DFT results

When ZrO2:(Sc,H) in the polar Pca2₁ phase, 3.12% cation-site Sc and 1.56% anion-site H (stress-free, one quasi-random Zr31ScO63H cell, uniform polarization reversal with oxygen crossing the cation planes, through Pbcm) is calculated with HSE06 on r2SCAN+rVV10 geometries (remark: not checked against measurements), the polarization reversal barrier is 159.1 meV per formula unit.
When an interstitial gold atom in ordered In0.75Al0.25As in P-43m, #215 (an ordered alloy) is calculated with HSE06, the shortest Au–As separation, defect charge +1 is 2.56 Å.
We ran r2SCAN on an excess nitrogen atom in a-Ru37Ta37N26 (mean over cells) (remark: not checked against measurements; exchange with the host's own atoms wasn't searched, and may be easier; a learned potential made the glass) and found that its zero-point vibrational correction to EP from N2 gas is -0.01 eV and its zero-point energy correction to the activation energy for diffusion is -0.03 eV.
We ran r2SCAN on HSE06 geometries on beryllium substituting for aluminum neighboring germanium substituting for aluminum in wurtzite AlN (charge +1, spin 1/2, about C1 symmetry, nucleus: Al with 4 N at 1.86 to 1.90 Å, 1.89 Å from the atom with the most spin) (remark: the isotropic part lacks core polarization) and found that its isotropic component of the aluminum-27 hyperfine interaction is -27.2 MHz and its b(²⁷Al) = (A∥ − A_iso)/2 is 0.80 MHz.